DFT results

Q: What does PBE+D3(BJ) give for NbMo3S8 [P-6m2, hexagonal]?
A: The E_form is -1.05 eV per atom.

Q: What does vdW-DF-C09 give for HfAl2PbO6 [R32, rhombohedral] (remark: doubtful: it includes the strain energy of another functional's geometry)?
A: The E_form is -2.92 eV per atom.

Task: estimate the DFT (PBEsol) result for HgCsBr3 [Pm-3m, cubic].
Answer: E_form -1.14 eV per atom

Q: What does PET-OMat-S (machine-learned potential) give for LuTlTe2 [R-3m, rhombohedral]?
A: The E_form is -1.02 eV per atom.

Task: estimate the PET-MAD-S 1.6 (machine-learned potential) result for Al2Ga2NAs3 [R3m, rhombohedral].
Answer: E_form -0.33 eV per atom

Q: What does MACE-MPA-0+D3(BJ) (machine-learned potential) give for NbRb3S4 [I-42m, tetragonal]?
A: The E_form is -1.18 eV per atom.

Q: What does PBE+D3(BJ) give for MoSnS2Se2 [P3m1, trigonal]?
A: The E_form is -0.39 eV per atom.

Q: What does r2SCAN+D3(BJ) give for Mo3ReS8 [P-6m2]?
A: The E_form is -0.89 eV per atom.

Task: estimate the AM05 result for Ge2InNbO6 [Amm2, orthorhombic] (remark: doubtful: it includes the strain energy of another functional's geometry).
Answer: E_form -1.77 eV per atom

Task: estimate the DFT (r2SCAN) result for NbOTe [Cmmm] (remark: doubtful: it includes the strain energy of another functional's geometry).
Answer: E_form -1.37 eV per atom

Q: What does DFT (LDA) give for gamma-gallium selenide [R3m, rhombohedral]?
A: The E_form is -0.55 eV per atom.
Measurements on GaSe (phase not stated) find a formation enthalpy of -161.2 kJ/mol.

Task: estimate the DFT (PBEsol) result for BAlAsBi [P3m1, trigonal].
Answer: E_form 0.29 eV per atom

Q: What does DFT (PBEsol) give for ordered PtGe0.25Si0.75 [Pmn21, orthorhombic]?
A: The E_form is -0.67 eV per atom.

Q: What does DFT (PBE) give for V2CO [P-6m2, hexagonal]?
A: The E_form is -1.08 eV per atom.

Task: estimate the RPBE result for Al3B5Si [Amm2, orthorhombic] (remark: doubtful: it includes the strain energy of another functional's geometry).
Answer: E_form 0.18 eV per atom

Task: estimate the DFT (r2SCAN) result for Ag3LiO2 [Pn-3m, cubic].
Answer: E_form -0.31 eV per atom

Q: What does MACE-MPA-0 (machine-learned potential) give for Mo3NbC2N2 [P3m1, trigonal]?
A: The E_form is -0.29 eV per atom.

Q: What does DFT (LDA) give for Pb2ZrTiO6 (PZT 50/50) [P4/mmm, tetragonal]?
A: The E_form is -2.73 eV per atom.

Task: estimate the DFT (PBEsol) result for BeCd2Se3 [P3m1, trigonal].
Answer: E_form -0.53 eV per atom

Task: estimate the DFT (LDA) result for TaHfGe2 [P4/mmm, tetragonal].
Answer: E_form -0.31 eV per atom

Q: What does LDA+SOC give for ordered Ta0.5Nb0.5N [P-6m2, hexagonal] (remark: doubtful: it includes the strain energy of another functional's geometry)?
A: The E_form is -1.52 eV per atom.

Task: estimate the optB88-vdW result for CrNbWN3 [Imm2, orthorhombic] (remark: doubtful: it includes the strain energy of another functional's geometry).
Answer: E_form -0.82 eV per atom

Q: What does SevenNet-l3i5 (machine-learned potential) give for B1 yttrium nitride?
A: The E_form is -1.72 eV per atom.
When it is measured, the formation enthalpy is -299.2 kJ/mol (cubic, 298 K).

Task: estimate the DFT (PBEsol) result for PdLaCd [P-62m, hexagonal].
Answer: E_form -0.67 eV per atom

Task: estimate the DFT (LDA) result for TaTi6Sc [P-6m2, hexagonal].
Answer: E_form 0.06 eV per atom

Q: What does DFT (PBEsol) give for ZrHf2GeO8 [Pmm2, orthorhombic]?
A: The E_form is -2.98 eV per atom.

Task: estimate the DFT (PBEsol) result for PtBi2 (platinum dibismuthide) [P-3m1, trigonal] (starting from the P-3m1 structure).
Answer: E_form -0.20 eV per atom

Task: estimate the rSCAN result for Ga8P7As [Cm] (remark: doubtful: it includes the strain energy of another functional's geometry).
Answer: E_form -0.35 eV per atom

Q: What does DFT (PBE) give for Ni6BPb2 [P-62m]?
A: The E_form is 0.06 eV per atom.

Task: estimate the WC result for Nb2TaRb3O9 [Cm, monoclinic] (remark: doubtful: it includes the strain energy of another functional's geometry).
Answer: E_form -2.58 eV per atom

Task: estimate the PET-OMat-S (machine-learned potential) result for ZrNb2C [P63/mmc, hexagonal].
Answer: E_form -0.30 eV per atom

Q: What does DFT (PBEsol) give for HfZrCrN3 [P3m1]?
A: The E_form is -1.48 eV per atom.